Computed values

Y5AgSe8 (F-43m) by r²SCAN+rVV10 (remark: without LO-TO splitting) → top zone-centre optical mode 234 cm^-1
CsGdMnSe3 (Cmcm) by r²SCAN+rVV10 (remark: without LO-TO splitting) → top zone-centre optical mode 256 cm^-1
Ba3CrO5 (I4/mcm) by r²SCAN+U (remark: has imaginary modes; without LO-TO splitting) → top zone-centre optical mode 763 cm^-1
MnIn2F4 (I4/mmm) by r²SCAN+U (remark: has imaginary modes; without LO-TO splitting) → top zone-centre optical mode 401 cm^-1